crystal, system, method, remark, "Rh 3d5/2 core-level binding energy (CLBE, Fermi-level reference, aligned to one measured peak) [eV]", Rh 3d5/2 BE shift from the substrate signal [eV]
bare Rh(111), "surface Rh atom (bonded to 9 Rh, and to C of the adsorbate; 0.1 Å above the adsorbate-free surface's top heavy atom) beside intact adsorbed CoCp2, coverage 1.01 per nm²", RPBE ΔSCF on r2SCAN+rVV10 geometries, "its lab check passed, but had no case like this; partly dissociated, with a bond stretched by over 18%; includes a rearrangement of the slab", 307.02, -0.20